First-principles data

| Crystal | Symmetry | Case | Functional | Remark | Result |
|---|---|---|---|---|---|
| Mg₂Hg₂BeZn₃S₈ | Pm | - | DFT (PBEsol) | - | volume 20.8 Å³ per atom |
| Ca₂Ti₂As₂OCl₂ | I4/mmm | +0.75% biaxial strain in the (001) plane | PET-OMat-S (machine-learned potential) | - | energy relative to the unstrained structure 1.235 meV/atom; mean biaxial stress (tension positive) 1.331 GPa |
| Mg2Cd3ZnS6 | P2/m | - | DFT (PBEsol) | - | enthalpy of formation -0.84 eV per atom |
| ordered Ba₀.₅SrCa₀.₅SnTiO₆ | R3m | - | MACE-MPA-0 (machine-learned potential) | - | volume 13.2 Å³ per atom |
| SrLa₂Ni₃Ag₃ | P6̄2m | - | DFT (r2SCAN) | - | near-Fermi-level density of states (DOS, window half-width ≈ 0.2 eV) 0.459 states/eV per atom |
| BiGa₂AlN₄ | Aem2 | - | revTPSS | doubtful: the gap is so narrow that the bands may be inverted | electron effective mass 0.48 m0 |
| PtPd₂Tl | P4/mmm | - | DFT (r2SCAN) | - | volume 16.7 Å³ per atom |
| In4GaP3As2 | Cm | - | PET-MAD-S 1.6 (machine-learned potential) | without LO-TO splitting | ω_max(Γ) 341 cm-1 |
| MnFeCo₃Ni₃ | Amm2 | - | PET-OMat-S (machine-learned potential) | - | polycrystalline shear modulus in the Voigt-Reuss-Hill approximation 82.34 GPa; VRH-averaged elastic modulus E 212.4 GPa; Poisson's ratio from the Hill-averaged bulk and shear moduli 0.289; polycrystalline longitudinal sound velocity 5.660 km s⁻¹; transverse elastic wave velocity in the polycrystal 3.081 km s⁻¹; elastic Debye temperature θD 458.8 K |
| K₂CN₂ | C2/m | - | hybrid DFT (HSE06) | - | electron effective mass 0.69 m0 |
| Pb2Hg2S3Te | Amm2 | - | DFT (r2SCAN) | - | enthalpy of formation -0.29 eV per atom |
| ordered Mg₀.₅Zn₀.₅Se | Cm | - | hybrid DFT (HSE06) | - | volume 24.7 Å³ per atom |
| zinc-blende Sn₀.₅Ge₀.₅ | - | - | GFN1-xTB (tight binding) | - | Vickers hardness HV from an empirical formula 3.464 GPa; polycrystalline longitudinal sound velocity 4.126 km s⁻¹; transverse elastic wave velocity in the polycrystal 2.021 km s⁻¹; elastic Debye temperature θD 221.8 K |
| monoclinic ZrO₂ | - | -4.5% uniaxial strain along [001] | DFT (PBEsol) | - | electron effective mass 1.65 m0 |
| ordered HfPtZn₀.₇₅Cd₀.₂₅ | P1̄ | +2.4% biaxial strain in the (010) plane | DFT (PBEsol) | - | volume 17.6 Å³ per atom |
| Ca₂CoNi₃ | C2/m | +3.6% uniaxial strain along [010], other dimensions held | DFT (PBEsol) | - | calculated energy band gap 0.00 eV |
| Mg3HgN2O | P4/mmm | - | hybrid DFT (HSE06) | without LO-TO splitting | ω_max(Γ) 668 cm-1 |
| TaCo₈ | I4/mmm | - | SevenNet-0 (machine-learned potential) | - | polycrystalline shear modulus in the Voigt-Reuss-Hill approximation 62.91 GPa; VRH-averaged elastic modulus E 169.6 GPa; elastic stiffness coefficient c11 294.0 GPa; elastic stiffness coefficient c12 98.39 GPa; elastic stiffness coefficient c13 164.8 GPa; elastic stiffness coefficient c33 229.8 GPa |
| Rb₂BaZn₂S₄ | P1̄ | P-1 order with 25% unlike pairs | DFT (PBEsol) | doubtful: it relaxed to a cell whose proportions differ from the given one's by over 8% | enthalpy of formation -1.19 eV per atom |
| ordered RbPbP₀.₅As₀.₅ | P3m1 | - | hybrid DFT (HSE06) | - | calculated minimum direct band gap 0.959 eV |
| CrNi₃As₂ | Ibam | on the lattice of CrPd3As2 | DFT (PBEsol) | - | near-Fermi-level density of states (DOS, window half-width ≈ 0.4 eV) 1.139 states/eV per atom; spin polarisation in the vicinity of the Fermi level -2.56 %; largest on-site spin moment 1.321 μ_B |
| La2Sc2HfZrPt4 | C222 | +4.5% shear strain between [100] and [001] | MGGAC | - | near-Fermi-level density of states (DOS, window half-width ≈ 0.2 eV) 0.861 states/eV per atom |
| Rb₄IrO₄ | C2/m | - | DFT (LDA) | doubtful: the gap is so narrow that the bands may be crossed or inverted | calculated energy band gap 0.12 eV |
| CaHgGe | P63mc | - | PET-MAD-S 1.6 (machine-learned potential) | - | elastic Debye temperature θD 227.6 K |